DFT results

crystal	symmetry	case	method	remark	result
Be1 In2 P2 S1	P-6m2	-	revTPSS	doubtful: the gap is so narrow that the bands may be inverted	direction-averaged hole mass m_h (harmonic mean) 0.357 mₑ
Mo1 Se2 Te2 W1	P3m1	+2.25% biaxial strain in the (0001) plane	PBEsol	-	direction-averaged hole mass m_h (harmonic mean) 0.868 mₑ
F2 In2 Mg3 O5	I4/mmm	-	r²SCAN	-	direction-averaged hole mass m_h (harmonic mean) 0.758 mₑ
As1 Na3 Se3	P213	-1.2% biaxial strain in the (001) plane	PBEsol	doubtful: the k-points may have missed a band edge, or a crossing of bands	direction-averaged hole mass m_h (harmonic mean) 1.855 mₑ
Ag1 In2 K1 Se4	I-4	-	PBE	doubtful	direction-averaged hole mass m_h (harmonic mean) 2.897 mₑ
Ba3 O9 Ti2 Zr1	P4/mmm	-	PBE	doubtful	direction-averaged hole mass m_h (harmonic mean) 1.177 mₑ
Bi1 Fe1 O6 Pb1 Ti1	Imm2	-	r²SCAN	-	direction-averaged hole mass m_h (harmonic mean) 0.546 mₑ; maximum atom-resolved spin moment 4.022 μB
cubic double perovskite Sr2AlSbO6	-	at 5 GPa	PBE	doubtful	direction-averaged hole mass m_h (harmonic mean) 0.951 mₑ
C2 Cs2 Pt1	P-3m1	-	TPSS	doubtful	direction-averaged hole mass m_h (harmonic mean) 0.394 mₑ
tellurium(I) iodide	-	freestanding sheet	PBE+D3	-	direction-averaged hole mass m_h (harmonic mean) 1.116 mₑ
BST 50/50	R3m	-2.4% biaxial strain in the (0001) plane, other dimensions held	PBE	doubtful	direction-averaged hole mass m_h (harmonic mean) 1.242 mₑ
B2 N1 P1	P-6m2	at 1 GPa	GFN1-xTB (tight binding)	doubtful	direction-averaged hole mass m_h (harmonic mean) 0.206 mₑ
Sc2In2GaN5	R3m	+1% uniaxial strain along [0001]	r²SCAN	-	direction-averaged hole mass m_h (harmonic mean) 0.472 mₑ
Hf1 O5 Se1	Pnma	-	PBE	doubtful	direction-averaged hole mass m_h (harmonic mean) 1.726 mₑ
C2 Hf1 Si1	P3m1	-	PBEsol	-	direction-averaged hole mass m_h (harmonic mean) 0.487 mₑ
As3 Ga6 P2 Sb1	Cm	-	r²SCAN+D3(BJ)	-	direction-averaged hole mass m_h (harmonic mean) 0.157 mₑ